Computed values

Crystal	Space group	Case	Functional	Remark	top zone-centre optical mode [cm^-1]
ordered In0.5Ga0.5Se	P4/mmm	-	vdW-DF-cx	without LO-TO splitting	155
KAgSnF6	F-43m	-	PBE+D3(BJ)	without LO-TO splitting	512
LaAgOS	P3m1	ε_biax = +1.6% in the (0001) plane, all other strains zero	PET-OMat-S (machine-learned potential)	without LO-TO splitting	242
PbCd5S3Se3	Cm	-	SevenNet-0+D3(BJ) (machine-learned potential)	without LO-TO splitting	265
Na4H3F	P4/mmm	sheared by +2.25% between the [110] and [001] axes	PBEsol	without LO-TO splitting	895
Fe2Ni5	R-3m	-	MACE-MPA-0 (machine-learned potential)	without LO-TO splitting	285
In4GaAlN6	P3m1	-	PET-MAD-S 1.6 (machine-learned potential)	without LO-TO splitting	775
TiNbAl6	P4/mmm	-	PET-MAD-S 1.6 (machine-learned potential)	without LO-TO splitting	352